## Si–N bond cleavage in the silicon nitride cluster model Si(NH₂)F₂-NHSiH₃ by HF with H₃PO₄ in aqueous solution, 3 further explicit waters, etchant at 1 mol/L, its parts already together, associative path
r2SCAN-D4/SMD//B3LYP-D4 results
remark: this method missed its lab check
relative Gibbs energy of intermediate 4 (adduct, 25 °C, separated reactants taken as zero): -28.5 kJ/mol
Gibbs energy of the fifth transition state relative to the separated reactants (Si-O forms, 25 °C): -22.8 kJ/mol
Gibbs free energy of the fifth intermediate (adduct) relative to the separated reactants at 25 °C: -88.3 kJ/mol
Gibbs energy of the sixth transition state relative to the separated reactants (Si-N breaks and H transfer, 25 °C): -43.7 kJ/mol
free energy of the product complex with respect to the isolated reactants at 25 °C: -93.3 kJ/mol

## the aqueous cleavage of the Si-O bond of SiF3-OSi(OH)3 (a cluster model of SiO2) by F⁻, 4 further explicit waters, etchant at 1 mol/L, associative path
PBE0-D3(BJ)/SMD//B3LYP-D4 results
remark: this method missed its lab check
relative Gibbs energy of intermediate 4 (adduct, 25 °C, separated reactants taken as zero): -10.3 kJ/mol
G_rel of the 5th TS (Si-O bond scission, T = 25 °C, referenced to separated reactants): -6.2 kJ/mol
free energy of the product complex with respect to the isolated reactants at 25 °C: -37.5 kJ/mol